First-principles data

compound & case & functional & site-projected magnetic moment of the Ge (atomic spheres) at 14.58 fs [μ_B] & site-projected magnetic moment of the Ge (atomic spheres) at 27.55 fs [μ_B] & site-projected magnetic moment of the Ge (atomic spheres) at 46.01 fs [μ_B] & site-projected magnetic moment of the Ge (atomic spheres) at 69.19 fs [μ_B] & site-projected magnetic moment of the Ge (atomic spheres) at 93.47 fs [μ_B] & site-projected magnetic moment of the Ge (atomic spheres) at 128.84 fs [μ_B] \\
\hline
bare Ge(111), with adatoms and rest atoms (2×2) & recoil ejection of Ge from the surface, kick along the outward normal to the Ge atom, which has 4 Ge-Ge bonds to the surface and is outermost, 1.66 nm² cell at 0 K, one trajectory after a recoil of 5.939 eV & r²SCAN molecular dynamics & 0.00 & 0.14 & 0.51 & 0.66 & 0.70 & 0.72 \\